DFT results

gaseous ZnEt(iPr), name: ethyl(isopropyl)zinc
functional: B2GP-PLYP-D3(BJ)//ωB97X-D3(BJ)
remark: not checked against measurements
first adiabatic ionization energy: 7.79 eV